Computed values

Formula & Space group & Case & Method & Remark & E$_{vac}$ − E$_{F}$ [eV] \\
\hline
Sc4Pd2Al & R-3m & (0001) surface, 22.0 Å film & HSE06 hybrid DFT & - & 2.73 \\
CoTaZrSi$_{2}$ & No. 119 & (100) surface plane, 3.8 Å film & r2SCAN meta-GGA & doubtful & 4.02 \\
TaHfSi & No. 139 & (001) surface plane, 21.7 Å film & r2SCAN meta-GGA & - & 3.20 \\
Sc3IrGa5 & P-62m & (10-10) surface, 11.4 Å film & HISS & - & 3.67 \\
MnCuCs$_{2}$Cl$_{6}$ & No. 139 & (100) surface plane, 14.4 Å film & r2SCAN meta-GGA & - & 5.82 \\
PtPdSb$_{2}$ & No. 164 & (10-10) surface plane, 7.1 Å film & DFT (PBEsol) & - & 4.66 \\
Al$_{3}$Ni$_{5}$ & No. 55 & (100) surface plane, 7.4 Å film & DFT (PBEsol) & - & 4.50 \\
Bi$_{2}$Mn$_{2}$Ca & No. 11 & (010) surface plane, 8.1 Å film & HSE06 hybrid DFT & not the ground state; doubtful & 3.69 \\
CaCu4Zn4 & - & (101) film, about 11 Å thick (on the ordered crystal's own axes), with Au for the outermost Cu & HSE06 hybrid DFT & - & 4.17 \\
SnZr$_{8}$ & - & (110)-oriented film, about 14 Å thick ({100} on the underlying cubic axes), with Sc for the outermost Zr & r2SCAN meta-GGA & - & 3.39 \\
Nb$_{3}$Ta$_{8}$ & No. 12 & (110) surface plane, 8.9 Å film & r2SCAN meta-GGA & - & 4.10 \\
PdIrNb$_{2}$ & - & (110)-oriented film, about 8 Å thick & HSE06 hybrid DFT & - & 4.07 \\